Computed values

1. TiPt3Al5 (space group Imm2), +3% uniaxial strain along [100], other dimensions held: DFT (PBEsol) calculated band gap 0.00 eV
2. kesterite Cu2ZnGeS4: HSE06 hybrid DFT bulk modulus 76 GPa
3. rhombohedral MnAgF6 (space group R-3): DFT (PBEsol) calculated band gap 0.00 eV
4. HfTiVN<sub>4</sub> (space group Cmc2<sub>1</sub>): HISS volume 9.8 Å³ per atom
5. K<sub>2</sub>Al<sub>3</sub> (space group I4/mmm): HLE16 (remark: doubtful) mean electronic relative permittivity 11.82, long-wavelength refractive index (mean over directions) 3.438
6. ZrMnPd<sub>6</sub> (space group P4/mmm): OFR2 density of states within about 0.2 eV of the Fermi level 0.584 states/eV per atom, spin polarisation near the Fermi level -0.40 %, largest spin moment on one atom 4.022 μB
7. C<sub>16</sub>H<sub>12</sub>O<sub>2</sub>S<sub>9</sub> (space group P-1): DD-PBE0 calculated band gap 2.70 eV
8. HgMoO<sub>4</sub> (space group P2/c): PET-OMat-S (machine-learned potential) (remark: without LO-TO splitting) highest zone-center phonon frequency 778 cm⁻¹
9. O1-NiO<sub>2</sub> (space group P-3m1), ε_[1-100] = +1.6%, uniaxial: HSE06+D3 (remark: doubtful: the k-points may have missed a band edge, or a crossing of bands) calculated band gap 2.54 eV
10. brannerite-type ZnV2O6 (space group C2/m), -2% uniaxial strain along [001]: DFT (PBEsol) (remark: doubtful) mean electron effective mass 1.57 electron masses
11. C10H10Ru (space group Pnma): HSE06+D3 calculated band gap 5.18 eV
12. Mo2Ga2C (space group P63/mmc), -1.6% uniaxial strain along [0001]: SevenNet-l3i5 (machine-learned potential) volume 14.8 Å³ per atom